orthorhombic sodium lanthanum tin selenide (NaLaSnSe₄) (space group Pmc2₁, no. 26) / r2SCAN+rVV10 / cell volume per atom 26.6 Å³/atom
monoclinic ordered Sr₀.₅Ca₃.₅Pd (space group C2/m, no. 12) / r2SCAN / E_form -0.31 eV per atom